compound & case & functional & remark & result \\
\hline
the gas-phase reaction Hf(MeCp)2(CH3)2 + HOSiH2OSiH2OH → Hf(OSiH2OSiH2OH)(MeCp)2(CH3) + CH4 & second reactant: a molecular model of a pair of neighbouring silanols; surface modeled: silica & PBE0-D3(BJ)//ωB97X-D3(BJ) & not checked against measurements & Δ$_{r}$H(298 K) -207.6 kJ/mol \\
aqueous [Co(C2H7NO)(OH)(H2O)3]⁺ & octahedral, quartet, ligand bound by 1 alcohol OH and 1 amine N, protonated at coordinated alcohol O; ligand, in any protonation state: ethanolamine & ωB97M-V/SMD//B3LYP-D4 with no outer waters & - & IAO-derived charge on the cobalt atom 1.37 e; intrinsic atomic orbital charge on the ethanolamine ligand 0.20 e; average IAO charge per water ligand 0.07 e; net IAO charge on coordinated hydroxide -0.79 e; highest IAO charge on any H atom 0.429 e; integrated spin density on Co 2.76 \\